a (22̄1)-oriented Br₅CsGe₂ surface (space group P1) was studied in r²SCAN+rVV10 (remark: perhaps lowered by a distortion), where its γ_surf equals 0.2 J/m^2.

Within r²SCAN, a (171)-oriented B₅O₂₆P₇Pd surface (space group P2) (remark: may be polar) is found to have a γ_surf of 0.9 J/m^2.

Within r²SCAN+rVV10, a (211)-oriented Br₄Sb surface (space group Fd3̄m) is found to have a γ_surf of 0.1 J/m^2.

a (331)-oriented Co₆CuFe surface (space group Fm3̄m) was studied in r²SCAN, where its γ_surf equals 2.5 J/m^2.

Within r²SCAN, a (211)-oriented diamond-cubic germanium surface is found to have a γ_surf of 1.2 J/m^2. Experiment gives Ge (Fd-3m) a surface energy of 1.06 J/m² ({111} implied).

a (001)-oriented HfS₆Zr surface (space group Pm) was studied in r²SCAN+rVV10, where its γ_surf equals 0.2 J/m^2.

Within r²SCAN, the (102) surface of Nd4Zn12PbSnGe4 (space group Pmm2) is found to have a γ_surf of 0.9 J/m^2.

a (0001)-oriented AgS₂Ti surface (space group P6₃/mmc) was studied in PBEsol, where its γ_surf equals 0.5 J/m^2.

Within r²SCAN, the (11-26) surface of AlCl3 (space group R-3c) is found to have a γ_surf of 0.1 J/m^2.

Within PBEsol, the (111) surface of Nb6AlSn (space group Pm-3) is found to have a γ_surf of 2.1 J/m^2.

The (100) surface of BaSr2BiF4 (space group P4mm) was studied in r²SCAN, where its γ_surf equals 0.6 J/m^2.

The (110) surface of La2Rh2O7 (space group Fd-3m) was studied in r²SCAN, where its γ_surf equals 1.2 J/m^2.